Simulation summary

* zinc blende ZnTe, Fe_{Zn}, μ_tot(q = 0) = 4 μB, μ_tot(q = -1) = 3 μB: HSE06 mass-weighted displacement ΔQ between charge states 0 and -1 1.91 amu^½ Å, maximum atomic displacement between charge states 0 and -1 0.05 Å
* In2O3 in the amorphous phase, In atom (bonded to 6 O at 2.09 to 2.51 Å), defect-free, melt-quenched sample 7: HSE06 on r²SCAN geometries (remark: such values missed their lab check, which had only other elements; a learned potential made the glass) ¹¹⁵In NQCC (C_Q) 299 MHz
* hafnium orthosilicate (HfSiO4) in I4_1/amd, tetragonal, Cu_{Hf}, charge 0, spin 3/2, about Cs symmetry, nucleus: O with 1 Si at 1.63 Å, 1 Cu at 1.98 Å and 1 Hf at 2.27 Å, 1.98 Å from the atom with the most spin: HSE06 (remark: a lower, rearranged state exists; the ground state is unsure) ¹⁷O A-tensor eigenvalue of smallest magnitude -17.4 MHz, oxygen-17 hyperfine interaction tensor eigenvalue with the middle absolute value -17.6 MHz, principal component of A(¹⁷O) with the largest absolute value -38.1 MHz, core correction A_1c to the ¹⁷O Fermi-contact hyperfine coupling 5.39 MHz
* the aqueous cleavage of the Ga-O bond of [Ga(OH)3-OSi(OH)3]⁻ (a cluster model of a silicate of Ga) by H2O2 (keeping its O-O bond), 3 further explicit waters, etchant at 1 mol/L, a path on which the metal first binds the new group: r²SCAN-D4/SMD//B3LYP-D4 (remark: this method missed its lab check; the metal has fewer neighbors than in many solids, so may react far more easily than its film; the metal may hold too few waters; ωB97M-V's barriers on metals are below measured ones; forms with a further bridge, which can be much lower, were left out) log10 of the pseudo-first-order Eyring rate constant per bond in s⁻¹ at 25 °C and 1 mol/L etchant 4.1
* product complex of the gas-phase ligand exchange Rh(hfac)(CO)2 + SiH2Cl2 → RhCl(CO)2 + SiH2ClOC(CF3)(CHC(CF3)(O)), singlet; hfac: hexafluoroacetylacetonate: r²SCAN-D4//ωB97X-D3(BJ) (remark: not checked against measurements) enthalpy relative to the separated reactants at 298 K 11.3 kJ mol⁻¹
* InGaZnO4 in P2/m, Al on Zn's site next to a vacancy of Zn, with its cations ordered, net spin 1 μB at charge +2 and 0 μB at charge +1: DD-r²SCAN (remark: one charge is never the lowest (negative U); such values missed their lab check) vertical emission energy for radiative capture of an electron by the defect in charge state +2 0.83 eV, vertical photoionisation energy for electron release from charge state +1 3.93 eV, vertical luminescence energy for valence-band hole capture, initial defect charge +1 0.15 eV, vertical valence-band-to-defect transition energy, initial charge +2 3.25 eV
* zinc-blende GeSi in F-43m, K on Ge's site: HSE06 shortest K–Si separation, defect charge +1 3.00 Å, magnitude of the K displacement from its lattice site for defect charge +1 1.00 Å, shortest K–Si separation, defect charge 0 2.79 Å, magnitude of the K displacement from its lattice site for defect charge 0 1.36 Å
* MgAl2O4 glass, one Ne atom, most favorable site in one cell, center to nearest glass atom 2.46 Å before insertion, shortest contact after insertion 2.51 Å for Ne–Al: PBE0-D3(BJ) on r²SCAN+rVV10 geometries (remark: not checked against measurements; a learned potential made the glass) binding energy of the dissolved species in the host (free gas as zero, negative if bound) 0.54 eV
* non-crystalline In-Zn oxide of metal composition In:Zn = 5:1, O atom (bonded to 3 In and 1 Zn; 3.16 Å from the defect) at interstitial H (charge +1; as a hydroxyl; nearest metals In at 2.5 Å, In at 2.6 Å, In at 2.7 Å, In at 2.8 Å and In at 3.2 Å): r²SCAN (remark: such values missed their lab check; a learned potential made the glass) nuclear quadrupole coupling constant C_Q of ¹⁷O -2.21 MHz, η_Q 0.85
* IrO2 in P42/mnm, Pd migration by the vacancy mechanism, on Ir's site, paired with a vacancy of Ir: optB86b-vdW on r²SCAN geometries (remark: not checked against measurements; a structure wasn't relaxed in its final electronic state) vacancy–solute binding energy, positive for attraction 0.06 eV
* amorphous In-Ga oxide (In:Ga = 1:5), O atom (neighbours Ga at 1.87 Å (which has 4 O), Ga at 1.89 Å (4 O), In at 2.11 Å (5 O); 2.23 Å from the defect) at an O vacancy (charge 0; the missing O was bonded to 3 Ga; nearest metals Ga at 1.5 Å, Ga at 1.6 Å, Ga at 2.3 Å, In at 3.1 Å and Ga at 3.4 Å): r²SCAN with a full core hole (remark: such values missed their lab check; a learned potential made the glass) O K-edge onset energy relative to that of the same atom in the defect-free cell 0.09 eV, O K-edge XANES centroid shift (same atom, with defect minus without) -0.15 eV
* regular aluminum–oxygen bond near the interface of amorphous Al2O3 on monolayer WSe2, 1.8 Å into the amorphous Al2O3 from interface 1, total charge 0, reaction: among the atoms of Al-O + H2, a step that breaks Al-O and H-H and forms Al-H, Al-O and O-H: HSE06+D3(BJ) (remark: one path at one site in one model; an end point may not be fully relaxed; the path dips below its end; not checked against measurements) energy difference between final and initial states, E_f − E_i 0.42 eV